DFT results

PBEsol gives MgTi3Cu4 (space group R-3m) a transverse speed of sound in a polycrystal of 2.655 km/s and an elastic Debye temperature of 367.1 K. HSEsol gives TiFePd2 (space group I4/mmm) a transverse speed of sound in a polycrystal of 2.919 km/s and an elastic Debye temperature of 402.1 K.